- amorphous InGaZnO<sub>4</sub> cooled from the melt at 3 K/ps, O atom (neighbours Ga at 1.88 Å (which has 5 O), Zn at 1.97 Å (4 O), Zn at 2.12 Å (4 O), Zn at 2.13 Å (4 O)), pristine, quenched model 1, 1 eV broadening, energies calibrated against the measured ZnO peak: r2SCAN with a full core hole (remark: such values missed their lab check; a learned potential made the glass) onset of the O K-edge absorption (where the cross-section reaches 0.25 Mb) 532.43 eV, centroid of the O K-edge absorption (over 528 to 548 eV) 538.50 eV, peak energy of the O K-edge absorption (1st of 3 peaks) 534.3 eV, peak energy of the O K-edge absorption (2nd of 3 peaks) 537.7 eV, peak energy of the O K-edge absorption (3rd of 3 peaks) 543.4 eV